DFT results

Cl adsorbed on clean GaAs(110), coverage 13.3 nm⁻², reaction 1/2 Cl2(g) → Cl(surface), lateral cell area of 1.35 nm² | rev-vdW-DF2//r²SCAN+rVV10 (remark: r2SCAN+rVV10 missed its lab check on metals; a rebuilt layer, which a real surface needn't reach) | average reaction energy from zero to this coverage -1.47 eV | mean energy of reaction for raising the coverage from 11.8 per nm² to this value -1.16 eV
β-Si3N4(0001) with 6.0 NH2 and 6.0 NH per nm², after replacing 6.0 NH2 per nm² by Cl, reaction NH2(surface) + 1/2 Cl2(g) → Cl(surface) + 1/2 N2(g) + H2(g), 1.50 nm² cell | RPBE//r²SCAN+rVV10 (remark: not checked against measurements) | average reaction energy from zero to this coverage -0.48 eV
clean Ni(111) surface after uptake of 1.6 H atoms/nm², reaction H(g) → H(surface), lateral cell area of 0.62 nm² | RPBE//r²SCAN+rVV10 (remark: r2SCAN+rVV10 missed its lab check) | average reaction energy from zero to this coverage -2.65 eV
Si(100)-(2×1):Cl (one Cl on each dimer atom) with 5.1 Cl per nm² replaced by F, reaction Cl(surface) + HF(g) → F(surface) + HCl(g), lateral cell area of 1.18 nm² | rev-vdW-DF2//r²SCAN+rVV10 (remark: r2SCAN+rVV10 missed its lab check on metals) | average reaction energy from zero to this coverage -0.13 eV | mean energy of reaction for raising the coverage from 3.4 per nm² to this value -0.13 eV
NH2/NH3-terminated AlN(0001) (3:1, one ligand on every top Al) after NH2-to-F exchange at 6.0 sites/nm², reaction NH2(surface) + HF(g) → F(surface) + NH3(g), lateral cell area of 1.00 nm² | r²SCAN+rVV10 (remark: not checked against measurements; the polar slab has an unscreened field) | average reaction energy from zero to this coverage -1.54 eV | mean energy of reaction for raising the coverage from 3.0 per nm² to this value -1.44 eV
β-Ga2O3(010) prehydroxylated to 5.8 terminal and 5.8 bridging OH per nm² and then modified by exchanging 8.7 OH per nm² for Br, reaction OH(surface) + 1/2 Br2(g) → Br(surface) + 1/2 O2(g) + 1/2 H2(g), lateral cell area of 1.37 nm² | rev-vdW-DF2//r²SCAN+rVV10 (remark: not checked against measurements; a rebuilt layer, which a real surface needn't reach) | average reaction energy from zero to this coverage 1.75 eV
O adsorbed on clean TiN(100), coverage 8.4 nm⁻², reaction H2O(g) → O(surface) + H2(g), lateral cell area of 0.71 nm² | RPBE//r²SCAN+rVV10 (remark: not checked against measurements; a rebuilt layer, which a real surface needn't reach; the slab may be too thin) | average reaction energy from zero to this coverage -0.55 eV
monolayer MoS2, after replacing 5.7 S per nm² by F, reaction S(surface) + 1/2 F2(g) → F(surface) + 1/2 S2(g), 1.40 nm² cell | HSE06//r²SCAN+rVV10 (remark: not checked against measurements; a rebuilt layer, which a real surface needn't reach) | average reaction energy from zero to this coverage -0.29 eV
initially bare NiAl(110), after adsorbing 13.0 I per nm², reaction HI(g) → I(surface) + 1/2 H2(g), 0.92 nm² cell | RPBE//r²SCAN+rVV10 (remark: r2SCAN+rVV10 missed its lab check; a rebuilt layer, which a real surface needn't reach) | average reaction energy from zero to this coverage -0.28 eV
clean Cu(111) surface after uptake of 4.6 S atoms/nm², reaction H2S(g) → S(surface) + H2(g), lateral cell area of 0.66 nm² | r²SCAN+rVV10 (remark: this method missed its lab check) | average reaction energy from zero to this coverage -1.46 eV
clean Mo(110) surface after uptake of 10.7 S atoms/nm², reaction 1/2 S2(g) → S(surface), lateral cell area of 0.84 nm² | rev-vdW-DF2//r²SCAN+rVV10 (remark: r2SCAN+rVV10 missed its lab check) | average reaction energy from zero to this coverage -3.11 eV | mean energy of reaction for raising the coverage from 7.2 per nm² to this value -2.07 eV
initially bare C-type (bixbyite) Y2O3(111) after HF adsorption to a surface coverage of 4.6 per square nanometer, reaction HF(g) → HF(surface, split or whole), lateral cell area of 1.94 nm² | r²SCAN+rVV10 (remark: not checked against measurements; a rebuilt layer, which a real surface needn't reach) | average reaction energy from zero to this coverage -2.58 eV | mean energy of reaction for raising the coverage from 3.1 per nm² to this value -2.39 eV
NH2/NH3-terminated GaN(0001) (3:1, one ligand on every top Ga) after NH2-to-F exchange at 1.0 sites/nm², reaction NH2(surface) + 1/2 F2(g) → F(surface) + 1/2 N2(g) + H2(g), lateral cell area of 1.05 nm² | r²SCAN+rVV10 (remark: not checked against measurements; the polar slab has an unscreened field) | average reaction energy from zero to this coverage -3.11 eV
initially bare Al(100), after adsorbing 9.4 F per nm², reaction HF(g) → F(surface) + 1/2 H2(g), 1.27 nm² cell | r²SCAN+rVV10 (remark: this method missed its lab check; a rebuilt layer, which a real surface needn't reach) | average reaction energy from zero to this coverage -1.97 eV
clean (111) surface of cubic bixbyite In2O3 following hydrogen adsorption to a coverage of 6.8 atoms/nm², reaction H(g) → H(surface), lateral cell area of 1.78 nm² | r²SCAN+rVV10 (remark: not checked against measurements; a rebuilt layer, which a real surface needn't reach; electrons probably enter the slab's conduction band, so it's sensitive to the cell and method) | average reaction energy from zero to this coverage -2.62 eV
clean W(110) surface after uptake of 3.5 Cl atoms/nm², reaction HCl(g) → Cl(surface) + 1/2 H2(g), lateral cell area of 0.85 nm² | r²SCAN+rVV10 (remark: this method missed its lab check) | average reaction energy from zero to this coverage -2.12 eV